With PET-MAD-S 1.6 (machine-learned potential), we obtain for ordered In0.4Ga0.4Al0.2Sb (R3m, no. 160) an enthalpy of formation of -0.2 eV/atom.
Calculations on In2CO (R-3m, no. 166) with BEEF-vdW yield an enthalpy of formation of 0.0 eV/atom.
Calculations on Rb3LaCl6 (R-3, no. 148) with PBEsol yield an enthalpy of formation of -2.2 eV/atom.
Calculations on Cd6MgSe3Te4 (R3m, no. 160) with SevenNet-l3i5+D3(BJ) (machine-learned potential) yield an enthalpy of formation of -0.5 eV/atom.
With RPA@r²SCAN, we obtain for Ti3Zn2Si (P4/mmm, no. 123) an enthalpy of formation of -0.3 eV/atom.
Calculations on Ti4AuInC2 (P-6m2) with SevenNet-0 (machine-learned potential) yield an enthalpy of formation of -0.7 eV/atom.
With r2SCAN, we obtain for In4Al2PSb5 (P3m1) an enthalpy of formation of -0.2 eV/atom.
With HSE06, we obtain for MgCdZnSe3 (P3m1, no. 156) an enthalpy of formation of -1.0 eV/atom.